Computed values

At the LDA level, HgCl2 (space group Fm-3m, #225) (remark: doubtful: it includes the strain energy of another functional's geometry) shows a relative energy E_rel (reference: Pnma structure) of 136.8 meV/atom.